Calculated properties

compound; case; functional; remark; result
surface reaction between Zn(C2H5)* and IrCl3* giving Zn(C2H5)Cl* and IrCl2* on iridium (111); -; rev-vdW-DF2; "this method puts whole depositions too far uphill; a bond is so stretched that an adsorbate may be little more than its pieces"; reaction energy with each species adsorbed separately -0.07 eV
dissociation of adsorbed CH3C(CH2)NCHC into CH3C(CH)NCHC* and H* on Si-terminated CoSi2(111); -; RPBE//rev-vdW-DF2; not checked against measurements; reaction energy with each species adsorbed separately -0.44 eV
dissociation of adsorbed CO2 into CO* and O* on Si-terminated NiSi2(111); -; rev-vdW-DF2; not checked against measurements; reaction energy with each species adsorbed separately 0.71 eV
Ru(C2H5)Cl(CO)3* + H* → RuCl(CO)3* + C2H6* on Ru(0001); -; rev-vdW-DF2; "this method puts whole depositions too far uphill; a ligand is bound by another atom than usual"; reaction energy with each species adsorbed separately -0.39 eV
RhH(CO)4(ads) → RhH(CO)3(ads) + CO(ads) on Rh(111); -; r²SCAN+rVV10//rev-vdW-DF2; "this method puts whole depositions too far uphill; a bond is so stretched that an adsorbate may be little more than its pieces; the slab's lower magnetic state isn't used"; reaction energy with each species adsorbed separately -1.15 eV
W(110) with 0.9×10¹⁴ cm⁻² Cl adsorbed on the terrace; etch step *WCl3 + *Cl → WCl4(g) (the W is an adatom, and takes Cl from the terrace), 1.13 nm² cell; RPBE//r²SCAN+rVV10; "not checked against measurements; a structure isn't fully relaxed"; ΔE_reaction (product adsorbed, most stable form found) 0.81 eV
clean TiN(100); reaction SiH3(NSi2H6) → SiH3* + NSi2H6*, 1.16 nm² cell; optB88-vdW//r²SCAN+rVV10; "not checked against measurements; the product isn't quite the equation's"; ΔE_rxn (separated reactants → adsorbed products) -1.61 eV
loss of N(CH3)2 from surface-bound AlH2(N(CH3)2), giving AlH2* + N(CH3)2*, on Al/Ni-terminated NiAl(110); -; RPBE//rev-vdW-DF2; this method puts whole depositions too far uphill; reaction energy with each species adsorbed separately 0.86 eV
the reaction Ta(NH3)F* → Ta(NH2)F* + H* on N-terminated ε-TaN(10-11); -; r²SCAN+rVV10//rev-vdW-DF2; this method puts whole depositions too far uphill; reaction energy with each species adsorbed separately -1.63 eV
*CH2CHCHC → *CHCHCHC + *H on the Co/Si-terminated CoSi(100) facet; -; optB88-vdW//rev-vdW-DF2; not checked against measurements; reaction energy with each species adsorbed separately -0.07 eV
clean (110) facet of Mo; "reaction [C4H9S]* + MoOF4 → F* + [C4H9S]MoOF3* at a full inhibitor layer of butanethiol (bound by BuSH → C4H9S* + ½ H2; 5.9 per nm²), less one molecule per cell,, 1.54 nm² cell"; r²SCAN+rVV10; not checked against measurements; "ΔE_rxn (separated reactants → adsorbed products) -3.39 eV; net reaction energy with reactants and products at infinite separation 1.47 eV"
CH2NH* → CH2* + NH* on Al-terminated θ-CuAl2(001); -; rev-vdW-DF2; not checked against measurements; reaction energy with each species adsorbed separately -0.94 eV
otherwise H-passivated 4H-SiC(0001); "reaction C2H5* → H* + C2H4(g) (β-hydride elimination; the group's β H atom goes to the Si atom that bore the alkyl) at two neighbouring top atoms (Si-C2H5 and Si-H), 0.98 nm² cell"; HSE06-D3(BJ)//r²SCAN+rVV10; not checked against measurements; "overall reaction energy, products separated 1.59 eV; reaction energy ΔE before by-product desorption, products adsorbed 1.40 eV; desorption energy of the gaseous product 0.19 eV"
amorphous Al2O3 with 7.2 OH per nm²; reaction benzotriazole → C6H4N3* + H* (by N-H scission), 1.11 nm² cell; HSE06-D3(BJ)//r²SCAN+rVV10; "not checked against measurements; one patch of a glass that a learned potential made; other bonds change too; the slab has a lower form"; ΔE_rxn (separated reactants → adsorbed products) -1.12 eV
the reaction CH3CHCH2* → CH3CCH2* + H* on Cu(111); -; optB88-vdW//rev-vdW-DF2; not checked against measurements; reaction energy with each species adsorbed separately 0.90 eV
reaction NiI* → Ni* + I* on Ni-terminated δ-Ni2Si(100) (axes b < a < c); -; RPBE//rev-vdW-DF2; this method puts whole depositions too far uphill; reaction energy with each species adsorbed separately 0.17 eV
MoSi2(10-11) surface reaction HCO* → CO* + H* (hexagonal crystal structure, Si-terminated slab); -; RPBE//rev-vdW-DF2; not checked against measurements; reaction energy with each species adsorbed separately -0.36 eV
clean Si0.5Ge0.5(100)-p(2×2) with buckled dimers; reaction B2H6 → B2H5* + H*, 1.22 nm² cell; HSE06-D3(BJ)//r²SCAN+rVV10; "not checked against measurements; one random arrangement of the alloy; other bonds change too"; ΔE_rxn (separated reactants → adsorbed products) -1.39 eV
a-SiO2 with an OH site density of 4.1 sites/nm²; "reaction Mo(CO)6 → Mo(CO)5* + CO at a full inhibitor layer of butyltrihydroxysilane (bound by Si(nBu)(OH)3 + H* → SiC4H11O2* + H2O; 2.8 per nm²), less one molecule per cell,, 1.45 nm² cell"; HSE06-D3(BJ)//r²SCAN+rVV10; "not checked against measurements; one patch of a glass that a learned potential made; the slab has a lower form"; ΔE_rxn (separated reactants → adsorbed products) 0.31 eV
SiH2Cl2* dissociation to SiHCl2* + H* on Si-terminated IrSi(011) (cell axes ordered b < a < c); -; rev-vdW-DF2; not checked against measurements; reaction energy with each species adsorbed separately -1.63 eV
surface reaction CH2CCHCC(ads) → CHCCHCC(ads) + H(ads) on ScSi(010) with mixed Sc/Si termination (c < a < b); -; r²SCAN+rVV10//rev-vdW-DF2; not checked against measurements; reaction energy with each species adsorbed separately 0.13 eV
borophosphosilicate glass (BPSG) with 3 B and 2 P atoms per 14 Si atoms (Si28B6P4O75 cell); reaction B-O + NH3 → B-NH2 + H-O of one molecule with one B-O bond, at one 1.38 Å bond picked for a low transition state, with the attacked B bonded to 3 O, and the leaving O to 1 B and 1 P at an angle of 140° to the bond; rev-vdW-DF2 on r²SCAN+rVV10 geometries; "the same calculation in r2SCAN+rVV10 missed its lab check on reaction energies; the glass is a bond-switching model; other bonds change too"; energy of the product minus that of the free molecule plus the empty glass 0.02 eV
organosilicate glass (SiCOH) with one methyl group to each Si (modelled as Si22C22O33H66); reaction Si-O + NH3 → Si-NH2 + H-O of one molecule with one Si-O bond, at one 1.63 Å bond picked as typical, with the attacked Si bonded to 3 O and 1 C, and the leaving O to 2 Si at an angle of 133° to the bond; r²SCAN on r²SCAN+rVV10 geometries; "the same calculation in r2SCAN+rVV10 missed its lab check on reaction energies; the glass is a bond-switching model"; energy of the product minus that of the free molecule plus the empty glass 0.79 eV
a-Si3N4 with 4.3 NH2/nm² and 4.3 NH/nm²; "reaction N-H* + Ru(tmm)(CO)3 → N-Ru(CO)3(tmm·H)* (Ru(tmm)(CO)3 = tricarbonyl(trimethylenemethane)ruthenium) at a full inhibitor layer of acetic acid (bound by AcOH + NH2* → C2H3O2* + NH3; 4.3 per nm²), less one molecule per cell,, 1.16 nm² cell"; HSE06-D3(BJ)//r²SCAN+rVV10; "not checked against measurements; its edge-sharing tetrahedra may be unusually reactive; one patch of a glass that a learned potential made; the slab has a lower form"; ΔE_rxn (separated reactants → adsorbed products) 0.59 eV